{"formula": "elementary step CH3CHC(O)CCHC* + * → CH2CHC(O)CCHC* + H* on Mo(110)", "xc": "optB88-vdW//rev-vdW-DF2", "remark": "the same calculation in rev-vdW-DF2 missed its lab check", "activation barrier from the adsorbed reactant [eV]": 0.47}
{"formula": "reaction Ru(C6H6)(chd)* → Ru(C6H6)* + chd* on Ru(0001) precovered with 7.5 O per nm²", "case": "1.59 nm² cell, chd: 1,3-cyclohexadiene", "xc": "optB88-vdW//rev-vdW-DF2", "remark": "the same calculation in rev-vdW-DF2 missed its lab check on clean surfaces' barriers", "activation barrier from the adsorbed reactant [eV]": 3.39, "energy of the transition state relative to the gas-phase reactant [eV]": 2.00}
{"formula": "elementary step NH2NH* + * → NH2N* + H* on Rh(211)", "xc": "optB88-vdW//rev-vdW-DF2", "remark": "the same calculation in rev-vdW-DF2 missed its lab check", "activation barrier from the adsorbed reactant [eV]": 1.21}
{"formula": "Ru(OH)* dissociation to RuO* + H* over the Ru/Si-terminated CsCl-type RuSi(110) slab", "xc": "RPBE//rev-vdW-DF2", "activation barrier from the adsorbed reactant [eV]": 1.68}